First-principles data

- Cs2SrFeI5F (space group Cm): r2SCAN+U formation energy -1.7 eV/atom
- AlN$_{3}$ (space group C2, no. 5): r2SCAN formation energy 0.5 eV/atom
- CuRhS2 (space group P3m1): r2SCAN formation energy -0.4 eV/atom
- ReMnGe$_{2}$ (space group P2$_{1}$/m, no. 11): r2SCAN formation energy 0.0 eV/atom
- Ru$_{2}$Be$_{17}$ (space group R$\bar{3}$m, no. 166): r2SCAN formation energy -0.2 eV/atom
- Cr2Ge (space group Pnma): r2SCAN formation energy 0.0 eV/atom
- Mg$_{3}$SbAs (space group P3m1, no. 156): HSE06+D3 formation energy -0.6 eV/atom
- Os$_{2}$Si (space group Pbam, no. 55): r2SCAN formation energy -0.2 eV/atom